1. Bi2NiU [P4/nmm]: PET-OMat-S (machine-learned potential) (remark: not the ground state) second-order elastic constant C44 15.79 GPa, Poisson's ratio (Voigt–Reuss–Hill average) 0.345, polycrystalline longitudinal sound velocity 2.839 km/s, shear sound speed (polycrystalline) 1.381 km/s, Debye temperature ΘD from the average sound velocity 160.7 K